DFT results

We ran DFT (r2SCAN) on Mo2 N3 W1 (P63/mcm) and found that its D_calc is 11.54 g/cc, its E_coh per atom is 6.00 eV atom⁻¹ and its DOS(EF) is 0.339 per eV per atom.

When Al1 In1 Sn1 (P3) is calculated with PET-MAD, harmonic, on a structure that the potential relaxed and DFT didn't, the lowest zone-center optical phonon frequency (MLIP, imaginary shown as negative) is -6 cm^-1, the ML-potential frequency of the top Gamma-point phonon excluding the LO shift is 337 cm^-1, the lowest vibrational wavenumber among modes that double the unit cell (machine-learned force field, negative when imaginary) is -32 cm^-1, the largest imaginary phonon frequency from a machine-learning potential (given as negative, 0 if none) is -32 cm^-1 and the phonon ω_max (MLIP) is 372 cm^-1.